First-principles data

## LuFe4Si2 (Pnnm)
r²SCAN results
mean atomic volume: 13.7 Å³ per atom

## Mg2WSe5 (P21/c)
r2SCAN+rVV10 results
magnetic moment: 0.00 μB per atom